Calculated properties

| Formula | Space group | System | expt. | Theory | Remark | Result |
|---|---|---|---|---|---|---|
| Al4Se3S | P3m1 | - | - | PBE+D3(BJ) | - | c$_{13}$ 10.08 GPa; c$_{33}$ 35.44 GPa; c$_{44}$ 8.90 GPa |
| ordered Zr$_{0.25}$Ti$_{0.75}$Si | Pmmm, no. 47 | - | - | WC | doubtful: it includes the strain energy of another functional's geometry | heat of formation -0.58 eV per atom |
| Sn$_2$GePb$_5$ | P3m1, no. 156 | +0.75% [0001] uniaxial strain | - | DFT-PBEsol | - | average Poisson strain -0.272 % |
| CoAl4 | C2/m | at 10 GPa | - | rev-vdW-DF2 | - | D(E) averaged from about 0.2 eV below to about 0.2 eV above E$_F$ 0.401 states/eV per atom |
| ordered ZnSe$_{0.8}$Te$_{0.2}$ | Imm2, no. 44 | - | - | optB88-vdW | - | m$_h$* (harmonic average over directions) 0.224 m0; Hill shear modulus 24.36 GPa; E$_{Hill}$ 63.55 GPa; ν$_H$ 0.304; longitudinal sound velocity v$_l$ (polycrystalline) 4.112 km s⁻¹ |
| Sc$_2$O$_3$ | R$\bar{3}$c, no. 167 | under an applied pressure of 15 GPa | Sc2O3 (Ia-3) at ambient pressure: band gap = 5.9 eV (single crystal) | DFT (LDA) | - | calculated band gap 4.28 eV |
| La$_4$Fe$_5$As$_8$ | Amm2, no. 38 | - | - | DFT-PBE | - | net spin moment 0.14 μB/atom |
| HfZr$_2$CN$_2$ | C2/m, no. 12 | - | - | DFT-PBEsol | - | a 16.79 Å; cell length b 3.236 Å; unit-cell parameter c 5.608 Å; D$_{calc}$ 9.271 g/cm3; avg. NN distance r$_{NN}$ 2.265 Å; angle β between the conventional lattice vectors a and c 109.5 degrees |
| CaH$_2$O$_2$ | - | freestanding sheet, ε$_{biax}$ = +1.5% in plane | - | DFT (LDA) | - | VBM depth below vacuum 5.19 eV |
| MoReS$_4$ | - | freestanding sheet | - | DFT-PBE | - | E$_{vac}$ − E$_F$ 4.46 eV |
| body-centered cubic Ta | - | - | C44 = 82 GPa (bcc, 300 K, adiabatic) | SCAN | - | c$_{44}$ 59.86 GPa |
| ZnTe$_2$O$_5$ | Pbcn, no. 60 | - | - | DFT-r2SCAN | without LO-TO splitting | highest optical phonon frequency at Γ 797 1/cm |
| Cu$_3$HgC | Pm$\bar{3}$m, no. 221 | (001) in-plane biaxial strain of -1.2% | - | DFT-PBE | - | D$_{calc}$ 10.54 g/cm3; avg. NN distance r$_{NN}$ 2.153 Å; shortest bond length from Cu to its first coordination sphere 1.980 Å; maximum first-shell Cu–neighbour separation r$_{max}$ 2.025 Å; strain along the (001) plane normal 1.028 % |
| ZnInGaTe$_4$ | C2, no. 5 | (001) in-plane biaxial strain of -1.5% | - | DFT-PBEsol | - | m$_h$* (harmonic average over directions) 0.169 m0; strain energy 3.475 meV atom⁻¹; avg. in-plane stress (+ = tension) -1.174 GPa |
| ReVS₄ | P3̄m1 | (0001)-plane biaxial strain: +1.5%, cell clamped out of plane | - | DFT (LDA) | - | D(E) averaged from about 0.4 eV below to about 0.4 eV above E$_F$ 0.789 states/eV per atom; largest local spin magnetic moment μ$_{spin}$ 0.003 μB |
| CuF$_2$ | Pbca, no. 61 | +1% [100] uniaxial strain | unstrained CuF2 (P21/c): density = 4.85 g/cm³ | r2SCAN+D3(BJ) | - | a 4.711 Å; cell length b 5.042 Å; D$_{calc}$ 5.207 g/cm3; avg. NN distance r$_{NN}$ 1.901 Å; shortest bond length from F to its first coordination sphere 1.901 Å; maximum first-shell F–neighbour separation r$_{max}$ 1.908 Å |
| ordered Hg$_{0.5}$Zn$_{0.5}$Se$_{0.5}$Te$_{0.5}$ | R3m, no. 160 | (10$\bar{1}$0) in-plane biaxial strain of -3% | - | r2SCAN+rVV10 | - | strain energy 13.72 meV atom⁻¹; avg. in-plane stress (+ = tension) -2.511 GPa |
| Pb$_2$TiSnO$_6$ | P4/mmm, no. 123 | - | - | DFT-PBE | doubtful | m$_h$* (harmonic average over directions) 1.422 m0 |
| CoNi2Cu3 | Pmmm | -3% uniaxial strain along [010] | - | DFT (LDA) | - | net spin moment 0.43 μB/atom |
| NbWS$_2$Se$_2$ | P$\bar{6}$m2, no. 187 | (0001) in-plane biaxial strain of +1% | - | PBE+D3(BJ) | - | volume 19.5 Å3/atom |
| ordered In$_{1.5}$Ga$_{0.5}$O$_3$ | R3, no. 146 | +2.4% [0001] uniaxial strain | - | PET-MAD-S 1.6 (machine-learned potential) | - | strain energy 4.075 meV atom⁻¹; longitudinal stress in uniaxial tension (+) or compression (−) 4.586 GPa |
| WGeSi | I4mm, no. 107 | - | - | DFT-PBE | - | D(E) averaged from about 0.2 eV below to about 0.2 eV above E$_F$ 0.160 states/eV per atom |
| SnSi$_6$C$_7$ | R3m, no. 160 | - | - | GFN1-xTB (tight binding) | - | CBM effective mass 0.76 m0 |
| LiSrP | P$\bar{6}$2m, no. 189 | - | - | PET-OMat-S (machine-learned potential) | - | heat of formation -0.97 eV per atom |